DFT results

Task: estimate the PBE0-D3(BJ)/SMD//B3LYP-D4 with 12 explicit outer waters result for the exchange equilibrium [SiO2(OH)2]^2- + C6H6O2 <=> [SiO(C6H4O2)(OH)2]^2- + H2O in aqueous medium (ligand, in any protonation state: catecholate) (remark: not checked against measurements, and ωB97M-V/SMD's mean absolute error on binding constants is 1.8 log units).
Answer: log K value for the reaction at 25 °C 1.8

Task: estimate the ωB97M-V/SMD//B3LYP-D4 with 12 explicit outer waters result for the ligand-exchange equilibrium [B(OH)3] + H2O2 ⇌ [B(HO2)(OH)2] + H2O in water (ligand, in any protonation state: peroxide) (remark: not checked against measurements, and ωB97M-V/SMD's mean absolute error on binding constants is 1.8 log units).
Answer: log K value for the reaction at 25 °C 0.2 and standard Gibbs free energy of reaction at 25 °C -1.4 kJ/mol

Task: estimate the PBE0-D3(BJ)/SMD//B3LYP-D4 with no outer waters result for the formation of [ZrF2(H2O)6]²⁺ from [ZrF(OH)(H2O)6]²⁺ and HF in aqueous solution with release of H2O (remark: not checked against measurements, and ωB97M-V/SMD's mean absolute error on binding constants is 8.1 log units).
Answer: log K value for the reaction at 25 °C 9.2

Task: estimate the LC-ωPBE-D3(BJ)/SMD//B3LYP-D4 with no outer waters result for the aqueous equilibrium [TeOF5]⁻ + HF ⇌ [TeF6(OH)]⁻ (remark: not checked against measurements, and ωB97M-V/SMD's mean absolute error on binding constants is 8.1 log units).
Answer: log K value for the reaction at 25 °C -11.2